{"compound": "CdHg2Zn2Se5", "space_group": "I-4m2", "system": "(100) slab, 4.2-Å-thick slab", "method": "DFT (PBEsol)", "ionization energy [eV]": 5.4}
{"compound": "YTeBr", "space_group": "Pmmn", "system": "sheet, 1 layer", "method": "r2SCAN+D3(BJ)", "ionization energy [eV]": 5.8}
{"compound": "InNbO3", "space_group": "R-3", "system": "two-dimensional (2D) nanosheet, 1 layer thick", "method": "HSE12", "ionization energy [eV]": 6.3}
{"compound": "Ca2VO4", "space_group": "Pbam", "system": "(010) slab, 9.2-Å-thick slab", "method": "DFT (PBEsol)", "ionization energy [eV]": 2.4}
{"compound": "Li2NbVSe4", "space_group": "P-6m2", "system": "(11-20) slab, 8.6-Å-thick slab", "method": "HSE06 hybrid DFT", "remark": "doubtful", "ionization energy [eV]": 4.6}
{"compound": "CdZnSeTe", "space_group": "Cc", "system": "(010) slab, 8.6-Å-thick slab", "method": "r2SCAN meta-GGA", "ionization energy [eV]": 5.7}
{"compound": "Ba2GaSnAs", "space_group": "P21/m", "system": "(010) slab, 4.6-Å-thick slab", "method": "r2SCAN meta-GGA", "ionization energy [eV]": 3.5}
{"compound": "InGaAsSb", "space_group": "P3m1", "system": "(11-20) slab, 8.6-Å-thick slab", "method": "optB88-vdW", "ionization energy [eV]": 5.0}
{"compound": "Cu2Ge3O8", "space_group": "C2/m", "system": "(110) surface, 9.7 Å film", "method": "DFT (PBEsol)", "remark": "not the ground state", "ionization energy [eV]": 6.5}
{"compound": "SrMgZn2Si2", "space_group": "P-3m1", "system": "(11-20) surface, 4.2 Å film", "method": "HSE06 hybrid DFT", "ionization energy [eV]": 4.0}
{"compound": "Ga2SeTe2", "space_group": "Cc", "system": "(010) slab, 10.5-Å-thick slab", "method": "DFT (PBEsol)", "ionization energy [eV]": 5.1}
{"compound": "KMgSbCl6", "space_group": "P312", "system": "(11-20) slab, 6.7-Å-thick slab", "method": "r2SCAN meta-GGA", "ionization energy [eV]": 7.5}